DFT results

[r2SCAN] amorphous Zr78Hf22 oxide (remark: a learned potential made the glass): ε(0) = 25.1
[r²SCAN+rVV10] amorphous Al81Ta7Hf6La6 oxide (remark: a learned potential made the glass): mass density = 4.462 g/cm^3, modulus of elasticity = 151 GPa, cation coordination number (mean) = 4.97, average distance between bonded atoms = 1.916 Å, formation energy relative to the pure elements = -3.29 eV/atom
[r²SCAN+rVV10] glassy Te-Sb-Si-Se (22 at.% Sb, 8 at.% Si and 7 at.% Se, balance Te) (remark: a learned potential made the glass): mass density = 5.394 g/cm^3, modulus of elasticity = 17.7 GPa, average coordination number = 2.57, average distance between bonded atoms = 2.766 Å, formation energy relative to the pure elements = -0.00767 eV/atom
[r²SCAN+rVV10] glassy hafnium yttrium silicon oxide (Hf0.5Y0.43Si0.07O1.785) (remark: a learned potential made the glass): mass density = 6.961 g/cm^3, modulus of elasticity = 114 GPa, cation coordination number (mean) = 6.06, average distance between bonded atoms = 2.162 Å, formation energy relative to the pure elements = -3.73 eV/atom
[r²SCAN with HSE06's shift] amorphous Sn15Se85 (remark: a learned potential made the glass): optical constant n at 1550 nm = 2.697
[r2SCAN] amorphous B64Si36 oxide (remark: a learned potential made the glass): ε(0) = 3.78
[r2SCAN] glassy B0.342C0.658:H (27 at.% H, mass density 2.213 g cm⁻³) (remark: a learned potential made the glass): ε(0) = 11.3
[r2SCAN] amorphous Ge23As22Ga16Se39 (remark: a learned potential made the glass): ε(0) = 15.1
[r²SCAN+rVV10] glassy AlBSiON (16.6 at.% Al, 11.6 at.% B, 10.4 at.% Si, 58.4 at.% O and 3.1 at.% N) (remark: a learned potential made the glass): mass density = 2.498 g/cm^3, modulus of elasticity = 81.6 GPa, cation coordination number (mean) = 3.87, average distance between bonded atoms = 1.656 Å, formation energy relative to the pure elements = -2.80 eV/atom
[r2SCAN] glassy silicon boron lanthanum strontium oxide (Si0.5B0.21La0.17Sr0.12O1.69) (remark: a learned potential made the glass): ε(0) = 8.61
[r²SCAN with HSE06's shift] glassy S-Te-Ge (38 at.% Te and 20 at.% Ge, balance S) (remark: a learned potential made the glass; this method failed a lab check: Tauc gap, between like materials): calculated Tauc gap energy E_T = 1.04 eV
[r²SCAN with HSE06's shift] glassy zinc aluminum tin oxide (Zn0.57Al0.32Sn0.11O1.27) (remark: a learned potential made the glass): optical constant n at 633 nm = 1.874
[r²SCAN+rVV10] glassy Se-Ge-Si-S (28 at.% Ge, 24 at.% Si and 10 at.% S, balance Se) (remark: a learned potential made the glass): mass density = 3.774 g/cm^3, modulus of elasticity = 31.1 GPa, average coordination number = 3.02, average distance between bonded atoms = 2.372 Å, formation energy relative to the pure elements = -0.204 eV/atom
[r²SCAN+rVV10] glassy Se-Ge-Te (33 at.% Ge and 33 at.% Te, balance Se) (remark: a learned potential made the glass): mass density = 4.805 g/cm^3, modulus of elasticity = 19.6 GPa, average coordination number = 2.68, average distance between bonded atoms = 2.519 Å, formation energy relative to the pure elements = -0.0702 eV/atom
[r2SCAN] glassy aluminum zirconium magnesium oxide (Al0.6Zr0.26Mg0.14O1.56) (remark: a learned potential made the glass): ε(0) = 12.7
[r²SCAN with HSE06's shift] glassy tin magnesium silicon oxide (Sn0.66Mg0.25Si0.09O1.75) (remark: a learned potential made the glass): calculated Tauc gap energy E_T = 2.85 eV, optical constant n at 633 nm = 1.940
[r²SCAN with HSE06's shift] amorphous Si76La24 oxynitride with 18% N (remark: a learned potential made the glass): optical constant n at 633 nm = 1.741
[r²SCAN with HSE06's shift] amorphous Si13Se50Te37 (remark: a learned potential made the glass; this method failed a lab check: Tauc gap, between like materials): calculated Tauc gap energy E_T = 0.919 eV
[r²SCAN with HSE06's shift] glassy aluminum yttrium tantalum oxide (Al0.57Y0.33Ta0.1O1.6) (remark: a learned potential made the glass): calculated Tauc gap energy E_T = 5.28 eV, optical constant n at 633 nm = 1.837
[r²SCAN+rVV10] glassy bismuth niobium titanium oxide (Bi0.58Nb0.35Ti0.07O1.885) (remark: a learned potential made the glass): mass density = 7.038 g/cm^3, modulus of elasticity = 58.6 GPa, cation coordination number (mean) = 5.57, average distance between bonded atoms = 2.167 Å, formation energy relative to the pure elements = -2.14 eV/atom
[r2SCAN] glassy indium germanium magnesium aluminum oxide (In0.58Ge0.23Mg0.13Al0.06O1.55) (remark: a learned potential made the glass): ε(0) = 13.5
[r²SCAN+rVV10] glassy Nb-Ta-O (cation ratio Nb:Ta = 50:50) (remark: a learned potential made the glass): mass density = 5.816 g/cm^3, modulus of elasticity = 83.5 GPa, cation coordination number (mean) = 5.69, average distance between bonded atoms = 1.958 Å, formation energy relative to the pure elements = -2.93 eV/atom
[r²SCAN+rVV10] glassy ZTO (Sn:Zn = 68:32) (remark: a learned potential made the glass): mass density = 6.303 g/cm^3, modulus of elasticity = 118 GPa, cation coordination number (mean) = 5.37, average distance between bonded atoms = 2.049 Å, formation energy relative to the pure elements = -1.70 eV/atom
[r²SCAN+rVV10] glassy boron zinc oxide (B0.67Zn0.33O1.335) (remark: a learned potential made the glass): average distance between bonded atoms = 1.627 Å, formation energy relative to the pure elements = -2.25 eV/atom